When YGaAl$_{2}$O$_{6}$ (R3) is calculated with MACE-MPA-0+D3(BJ) (machine-learned potential), the compression modulus is 184 GPa.